Calculated properties

We ran optB88-vdW//rev-vdW-DF2 on SiH₂I on Si-terminated NbSi₂(10-12) with 7.8 preadsorbed CH₃ per nm² (surface cell area 1.53 nm²) (remark: the same calculation in rev-vdW-DF2 missed its lab check on clean surfaces; the surface itself rearranges; an adsorbed state may be short-lived; a bond is so stretched that an adsorbate may be little more than its pieces; may include a further rebuilding of the surface; the clean surface was searched harder than the layer) and found that its change in adsorption energy from the clean surface (positive if weaker) is 0.95 eV.
We ran optB88-vdW//rev-vdW-DF2 on MoF₅/Si-terminated Mo₃Si(110) with an Cl precoverage of 7.4 nm⁻² (surface cell area 1.35 nm²) (remark: the same calculation in rev-vdW-DF2 missed its lab check on clean surfaces; the layer rearranges into a higher form than its reference, and a lower one may exist; it may split as it lands; an adsorbed state may be short-lived) and found that its change in adsorption energy from the clean surface (positive if weaker) is 1.76 eV.